Simulation summary

the Bethe-Salpeter equation (on r²SCAN's bands, from G0W0's gap) predicts that Cs6SiTeF8 (space group Fm-3m) (gap: G0W0) has a calculated photon energy of the first bright exciton (counted from G0W0's gap) of 4.35 eV.

the Bethe-Salpeter equation (on r²SCAN's bands, from G0W0's gap) predicts that K2(NO2)(NO3) (space group P1, triclinic) (gap: G0W0) has a calculated photon energy of the first bright exciton (counted from G0W0's gap) of 5.92 eV.

the Bethe-Salpeter equation (on r²SCAN's bands, from G0W0's gap) gives Ti(SO4)(OH)2 (space group P-1) (gap: G0W0) a calculated photon energy of the first bright exciton (counted from G0W0's gap) of 4.51 eV.